ZnSe (F-43m) with Sb on 3.12% of the Se sites (6.9×10²⁰ cm⁻³), periodic array of neutral dopants, at the undoped r2SCAN lattice, a competing form, site symmetry 3m
functional: r²SCAN
remark: not checked against measurements
energy relative to the preferred form with site symmetry -43m: -0.03 eV
mean nearest-neighbor distance of Sb: 2.579 Å
shortest nearest-neighbor distance of Sb: 2.538 Å
longest nearest-neighbor distance of Sb: 2.700 Å
displacement of Sb from the lattice site: 0.04 Å
magnetic moment per dopant: 1 μB